Calculations on monoclinic GdMoO16Zr6 in C2, No. 5 with r²SCAN yield a theoretical density of 6.35 g/cm^3, an energy relative to competing phases of 47 meV/atom and a cohesive energy (E_coh) of 7.18 eV atom⁻¹.
Calculations on interstitial copper (Cu_i) in tetragonal Ba3Cl2O5Sc2 in I4/mmm, No. 139 with r²SCAN, against HSE06's band edges yield a donor CTL below the CB minimum of 1.19 eV, an acceptor ionization energy ΔEA from the valence band edge of 4.01 eV and a depth of the deepest CTL from the closest band edge of 1.69 eV.
With r²SCAN, we obtain for Ta5P4 in I4/m an E_f of -0.79 eV atom⁻¹.
Calculations on monoclinic F8Ga3 in C2/c, No. 15 with r²SCAN yield a net magnetic moment μ of 0.00 Bohr magnetons per atom.
Calculations on triclinic ordered GeSe0.25S0.75 in P-1, No. 2 with evGW0 yield a calculated Eg of 1.87 eV.
Calculations on orthorhombic CdIrLiPd3Zn2(110) surface in Cmme, No. 67 with r²SCAN yield a surface energy of 1.51 J/m².
Calculations on orthorhombic CaCuH5Sr in Ama2, No. 40 with r²SCAN+rVV10 yield a theoretical density of 3.26 g/cm^3, an energy relative to competing phases of 1 meV/atom and a cohesive energy (E_coh) of 3.03 eV atom⁻¹.
With r²SCAN, we obtain for Fe3Ni18Al2B6 in R-3m (remark: the magnetic order is undecided) a net magnetic moment μ of 0.39 Bohr magnetons per atom.
Calculations on ScAlO3 in R3c with HSE yield a calculated direct band gap of 6.84 eV, a theoretical density of 4.09 g/cm^3 and an energy relative to competing phases of 58 meV/atom. When ScAlO3 (perovskite, Pnma) is measured, the density is 4.28 g/cm³.
With r²SCAN, we obtain for rhombohedral Cu3Mg(0001) surface in R-3m, No. 166 a work function φ of 3.65 eV.
Calculations on monoclinic NiP2 in C2/c, No. 15 with the RPA on two polymorphs (on r²SCAN's orbitals) yield a RPA total-energy difference with respect to the other phase (positive if this one is higher) of 5 meV/atom.
Calculations on monoclinic BBiO3 in P21/c, No. 14 with r²SCAN yield a calculated direct band gap of 3.69 eV.
With HSE06, as a correction to r²SCAN+rVV10, we obtain for triclinic F4InO2V(102) surface in P-1, No. 2 an ionisation energy calculated with HSE06 of 9.80 eV and a hybrid-functional (HSE06) electron affinity at the most stable facet of 5.40 eV.
Calculations on lead-tin yellow type I (O4Pb2Sn) in P42/mbc, No. 135 with r²SCAN yield an energy gain upon hole self-trapping of 0.04 eV and a self-trapped hole (STH) level above Ev of 0.89 eV.
With r²SCAN, we obtain for monoclinic Na8Te12Th3Zr in C2, No. 5 an atomic volume of 32.8 Å3/atom.
With r²SCAN, we obtain for monoclinic N5ORbZr5 in P21/m, No. 11 a bulk elastic modulus of 184 GPa.